Computed values

TiNb4B6 (Cmmm) by r2SCAN → real relative permittivity (n² − k²) at 633 nm 1.5, imaginary dielectric function ε_2(633 nm) 20
gadolinium tetraboride (P4/mbm) by r2SCAN → magnetization M 0.00 μ_B/atom
Zr2Si (I4/mmm) by r2SCAN → interband contribution to ε_2 at 0.5 eV 55, interband contribution to ε_2 at 0.75 eV 43, interband contribution to ε_2 at 1 eV 30, interband contribution to ε_2 at 1.25 eV 24, interband contribution to ε_2 at 1.5 eV 27, interband contribution to ε_2 at 2 eV 23
Pd6Ag5Zn (Cmmm) by r2SCAN → interband contribution to ε_2 at 3 eV 10, interband contribution to ε_2 at 5 eV 4.8
CaAu3Ga2 (C2/m) by r2SCAN → maximum ρλ over the transport axes 32.8 ×10⁻¹⁶ Ω m²
Cu3AsSe4 (Pmn21) by r2SCAN → elastic constant C44 23.4 GPa, elastic constant C55 23.0 GPa, elastic constant C66 26.4 GPa
C12H14CuN4O5 (C2) by r2SCAN+rVV10 → number of electrons in occupied 2p states per N atom 3.9, band center ε_2p − E_VBM of occupied N states -5.15 eV, number of electrons in occupied 1s states per H atom 0.6, band center ε_1s − E_VBM of occupied H states -6.76 eV
BaNb2F12 (P1) by r2SCAN → ∂E_g/∂p -31.5 meV/GPa, calculated ∂E_g/∂(ln V) 0.55 eV, calculated change in the smallest direct energy gap per unit volumetric strain 0.55 eV, K 17.3 GPa
Pt5Cu (Cmmm) by r2SCAN → intraband plasma frequency 5.48 eV, rms electron group velocity at E_F 4.21 ×10⁵ m/s, interconnect figure of merit ρλ 7.90 ×10⁻¹⁶ Ω m², min. plasma freq. 4.72 eV, highest plasma frequency ω_p in any direction 6.32 eV, resistivity scaling figure of merit ρλ for the best axis 6.10 ×10⁻¹⁶ Ω m²
europium monoxide (Fm-3m) by r2SCAN → bulk modulus divided by modulus of rigidity 1.60, longitudinal sound velocity v_L 4.71 km s⁻¹, transverse acoustic velocity 2.75 km s⁻¹, average acoustic velocity 3.05 km s⁻¹, Debye temp. 360 K, minimum lattice thermal conductivity κ_min 0.89 W/(m K) [experiment: Debye temperature = 353 K]
CaPtGeSi2 (I4mm) by HSE06 → calculated energy gap 0.00 eV
K3LiMg2Cl8 (P-3m1) by r2SCAN+rVV10 shifted to the HSE06 gap → energy at which direct absorption first reaches 1 per micrometre 6.52 eV, calculated absorption onset energy minus bandgap 0.21 eV, energy at which direct absorption first reaches 10 per micrometre 7.29 eV, direct absorption coefficient at 589 nm 0.00 per μm, η_max of an ideal 0.5 μm thick solar cell (direct transitions only) 0.0 %